Cs2TcBr6 (Fm-3m, no. 225)
functional: r2SCAN+rVV10
largest local spin moment inside an integration sphere: 2.21 μ_B

Ba4Cu3TiO9 (Pm-3n, no. 223)
functional: r2SCAN+U
largest local spin moment inside an integration sphere: 0.57 μ_B
average spin splitting in the highest 1 eV of occupied states: 0.016 eV
average spin splitting in the lowest 1 eV of unoccupied states: 0.023 eV
energy by which the best altermagnetic configuration is favored over the best non-altermagnetic one: 19 meV per magnetic atom

Rb2GaWF6 (Fm-3m, no. 225)
functional: r2SCAN+U
largest local spin moment inside an integration sphere: 1.50 μ_B

Mn4CoZnN2 (P-6m2, no. 187)
functional: r2SCAN
largest local spin moment inside an integration sphere: 3.02 μ_B

iron(II) pyrophosphate (P21/c, no. 14)
functional: r2SCAN+U
largest local spin moment inside an integration sphere: 3.44 μ_B
energy by which the best altermagnetic configuration is favored over the best non-altermagnetic one: -3.6 meV per magnetic atom

BaPd3F9 (C2221, no. 20)
functional: r2SCAN
largest local spin moment inside an integration sphere: 1.22 μ_B
energy by which the best altermagnetic configuration is favored over the best non-altermagnetic one: -13 meV per magnetic atom

Rb2NaPdF6 (I4/mmm, no. 139)
functional: r2SCAN
largest local spin moment inside an integration sphere: 0.61 μ_B

Ba2LaMnTe5 (Cmc21, no. 36)
functional: r2SCAN+rVV10
largest local spin moment inside an integration sphere: 4.16 μ_B
energy by which the best altermagnetic configuration is favored over the best non-altermagnetic one: -39 meV per magnetic atom